1. trigonal AlSnO₃ [P3̄1m, no. 162], gap: HSE06: the Bethe-Salpeter equation (on r2SCAN's bands) binding energy of the lowest singlet exciton by the Bethe-Salpeter equation 0.335 eV, height of the first bright exciton above the lowest singlet 0.000 meV, separation of the lowest singlet from the first that isn't dark 0.000 meV, total oscillator strength of the first bright exciton 1.09 per nm³, best-polarised oscillator strength of the first bright exciton 3.3 per nm³
2. tetragonal Ga₂TeS₂ [I4₁md, no. 109], gap: G0W0: the Bethe-Salpeter equation (on r2SCAN's bands) binding energy of the lowest singlet exciton by the Bethe-Salpeter equation 0.298 eV, height of the first bright exciton above the lowest singlet 202 meV, separation of the lowest singlet from the first that isn't dark 102 meV, total oscillator strength of the first bright exciton 0.88 per nm³, best-polarised oscillator strength of the first bright exciton 1.3 per nm³
3. orthorhombic magnesium germanium nitride, gap: HSE06: the Bethe-Salpeter equation (on r2SCAN's bands) binding energy of the lowest singlet exciton by the Bethe-Salpeter equation 0.157 eV, height of the first bright exciton above the lowest singlet 0.000 meV, separation of the lowest singlet from the first that isn't dark 0.000 meV
4. CdBe2S3 [Fdd2], gap: G0W0: the Bethe-Salpeter equation (on r2SCAN's bands) binding energy of the lowest singlet exciton by the Bethe-Salpeter equation 0.183 eV, separation of the lowest singlet from the first that isn't dark 183 meV, height of the lowest singlet exciton above the lowest triplet 5.6 meV
5. monoclinic Bi₂GaO₅ [Cc, no. 9]: the Bethe-Salpeter equation (on r2SCAN's bands) binding energy of the lowest singlet exciton by the Bethe-Salpeter equation 0.475 eV, height of the first bright exciton above the lowest singlet 1 meV, separation of the lowest singlet from the first that isn't dark 1 meV, total oscillator strength of the first bright exciton 0.38 per nm³, best-polarised oscillator strength of the first bright exciton 1.1 per nm³, height of the lowest singlet exciton above the lowest triplet 157.8 meV
6. BaAl2O4 [P6322], gap: HSE06: the Bethe-Salpeter equation (on r2SCAN's bands) binding energy of the lowest singlet exciton by the Bethe-Salpeter equation 0.832 eV, height of the first bright exciton above the lowest singlet 733 meV, separation of the lowest singlet from the first that isn't dark 0.000 meV, height of the lowest singlet exciton above the lowest triplet 89.0 meV
7. orthorhombic MgZn₂O₃ [Cmc2₁, no. 36], gap: HSE06: the Bethe-Salpeter equation (on r2SCAN's bands) binding energy of the lowest singlet exciton by the Bethe-Salpeter equation 0.280 eV, height of the first bright exciton above the lowest singlet 0.000 meV, separation of the lowest singlet from the first that isn't dark 0.000 meV, total oscillator strength of the first bright exciton 0.42 per nm³, best-polarised oscillator strength of the first bright exciton 1.3 per nm³, height of the lowest singlet exciton above the lowest triplet 27.3 meV
8. ferroelectric orthorhombic zirconium(IV) oxide: the Bethe-Salpeter equation (on r2SCAN's bands) binding energy of the lowest singlet exciton by the Bethe-Salpeter equation 0.602 eV, height of the first bright exciton above the lowest singlet 44 meV, separation of the lowest singlet from the first that isn't dark 15 meV, total oscillator strength of the first bright exciton 0.61 per nm³, best-polarised oscillator strength of the first bright exciton 1.8 per nm³, height of the lowest singlet exciton above the lowest triplet 53.0 meV
9. SrLu2O4 [Cmcm], gap: HSE06: the Bethe-Salpeter equation (on r2SCAN's bands) binding energy of the lowest singlet exciton by the Bethe-Salpeter equation 0.587 eV, separation of the lowest singlet from the first that isn't dark 125 meV, height of the lowest singlet exciton above the lowest triplet 27.4 meV
10. Bi2TeO6 [Cmce], gap: HSE06: the Bethe-Salpeter equation (on r2SCAN's bands) binding energy of the lowest singlet exciton by the Bethe-Salpeter equation 0.223 eV, separation of the lowest singlet from the first that isn't dark 177 meV, height of the lowest singlet exciton above the lowest triplet 41.8 meV
11. tetragonal yttrium vanadate [I4₁/amd, no. 141], gap: G0W0: the Bethe-Salpeter equation (on r2SCAN's bands) binding energy of the lowest singlet exciton by the Bethe-Salpeter equation 1.254 eV, height of the first bright exciton above the lowest singlet 285 meV, separation of the lowest singlet from the first that isn't dark 267 meV, total oscillator strength of the first bright exciton 1.08 per nm³, best-polarised oscillator strength of the first bright exciton 3.2 per nm³, height of the lowest singlet exciton above the lowest triplet 421.2 meV
12. triclinic TiSn₁₅H₆₄ [P1, no. 1], gap: HSE06: the Bethe-Salpeter equation (on r2SCAN's bands) binding energy of the lowest singlet exciton by the Bethe-Salpeter equation 1.977 eV, separation of the lowest singlet from the first that isn't dark 1977 meV, height of the lowest singlet exciton above the lowest triplet 386.7 meV
13. rhombohedral Li₂HfTeO₆ [R3, no. 146], gap: HSE06: the Bethe-Salpeter equation (on r2SCAN's bands) binding energy of the lowest singlet exciton by the Bethe-Salpeter equation 1.101 eV, height of the first bright exciton above the lowest singlet 456 meV, separation of the lowest singlet from the first that isn't dark 0.000 meV, total oscillator strength of the first bright exciton 0.34 per nm³, best-polarised oscillator strength of the first bright exciton 0.5 per nm³, height of the lowest singlet exciton above the lowest triplet 276.1 meV
14. orthorhombic BaTa₆O₁₆ [Amm2, no. 38], gap: HSE06: the Bethe-Salpeter equation (on r2SCAN's bands) binding energy of the lowest singlet exciton by the Bethe-Salpeter equation 0.602 eV, separation of the lowest singlet from the first that isn't dark 53 meV, height of the lowest singlet exciton above the lowest triplet 15.0 meV
15. rhombohedral Bi₆MoO₁₂ [R3̄, no. 148]: the Bethe-Salpeter equation (on r2SCAN's bands) binding energy of the lowest singlet exciton by the Bethe-Salpeter equation 0.384 eV, height of the first bright exciton above the lowest singlet 130 meV, separation of the lowest singlet from the first that isn't dark 0.000 meV, total oscillator strength of the first bright exciton 0.18 per nm³, best-polarised oscillator strength of the first bright exciton 0.3 per nm³, height of the lowest singlet exciton above the lowest triplet 70.9 meV
16. SbB3O6 [C2], gap: HSE06: the Bethe-Salpeter equation (on r2SCAN's bands) binding energy of the lowest singlet exciton by the Bethe-Salpeter equation 1.017 eV, height of the first bright exciton above the lowest singlet 0.000 meV, separation of the lowest singlet from the first that isn't dark 0.000 meV, total oscillator strength of the first bright exciton 2.74 per nm³, best-polarised oscillator strength of the first bright exciton 8.2 per nm³, height of the lowest singlet exciton above the lowest triplet 1223.7 meV
17. triclinic Bi₄Ta₂O₁₁ [P1̄, no. 2]: the Bethe-Salpeter equation (on r2SCAN's bands) binding energy of the lowest singlet exciton by the Bethe-Salpeter equation 0.421 eV, height of the first bright exciton above the lowest singlet 160 meV, separation of the lowest singlet from the first that isn't dark 76 meV, height of the lowest singlet exciton above the lowest triplet 49.0 meV
18. orthorhombic TlTiWO₅F [Ima2, no. 46]: the Bethe-Salpeter equation (on r2SCAN's bands) binding energy of the lowest singlet exciton by the Bethe-Salpeter equation 0.945 eV, height of the first bright exciton above the lowest singlet 90 meV, separation of the lowest singlet from the first that isn't dark 81 meV, total oscillator strength of the first bright exciton 0.11 per nm³, best-polarised oscillator strength of the first bright exciton 0.3 per nm³
19. monoclinic SrPbO₂ [P2₁/m, no. 11]: the Bethe-Salpeter equation (on r2SCAN's bands) binding energy of the lowest singlet exciton by the Bethe-Salpeter equation 0.435 eV, height of the first bright exciton above the lowest singlet 0.000 meV, separation of the lowest singlet from the first that isn't dark 0.000 meV, total oscillator strength of the first bright exciton 0.80 per nm³, best-polarised oscillator strength of the first bright exciton 2.4 per nm³, height of the lowest singlet exciton above the lowest triplet 307.7 meV
20. orthorhombic lanthanum orthotantalate [Cmc2₁, no. 36], gap: HSE06: the Bethe-Salpeter equation (on r2SCAN's bands) binding energy of the lowest singlet exciton by the Bethe-Salpeter equation 0.543 eV, height of the first bright exciton above the lowest singlet 134 meV, separation of the lowest singlet from the first that isn't dark 134 meV, total oscillator strength of the first bright exciton 0.50 per nm³, best-polarised oscillator strength of the first bright exciton 1.5 per nm³, height of the lowest singlet exciton above the lowest triplet 49.7 meV
21. rhombohedral InPF₆ [R3̄m, no. 166], gap: HSE06: the Bethe-Salpeter equation (on r2SCAN's bands) binding energy of the lowest singlet exciton by the Bethe-Salpeter equation 1.533 eV, height of the first bright exciton above the lowest singlet 0.000 meV, separation of the lowest singlet from the first that isn't dark 0.000 meV, total oscillator strength of the first bright exciton 6.81 per nm³, best-polarised oscillator strength of the first bright exciton 20.4 per nm³, height of the lowest singlet exciton above the lowest triplet 2479.7 meV
22. monoclinic Li₆₀Ta₁₁VO₆₀ [C2/m, no. 12], gap: HSE06: the Bethe-Salpeter equation (on r2SCAN's bands) binding energy of the lowest singlet exciton by the Bethe-Salpeter equation 1.892 eV, height of the lowest singlet exciton above the lowest triplet 132.7 meV